Calculated properties

| formula | symmetry | system | method | remark | result |
|---|---|---|---|---|---|
| reaction Al(CH3CH(CH2)CH3)(Me-amd)* → Al(Me-amd)* + CH3CH(CH2)CH3* on Al-terminated NiAl(100) | - | Me-amd: N,N'-dimethylacetamidinate | optB88-vdW//rev-vdW-DF2 | the same calculation in rev-vdW-DF2 missed its lab check | transition-state energy relative to the adsorbed reactant 1.66 eV |
| CuAl2 | I4/mcm | Cl-O pair (Cl off-centre on a vacant Al site and interstitial O), θ phase structure, 96-site supercell, 5.88 Å apart, sharing no host neighbours, Cl beside 3 Al, O beside 4 Al | PBEsol on rescaled r2SCAN geometries | not checked against measurements; the lone Cl has another site of nearly the same energy; may include binding to the vacancy beside Cl; may not be converged with the k-mesh | binding energy Eb (positive values indicate an attractive interaction) 0.064 eV |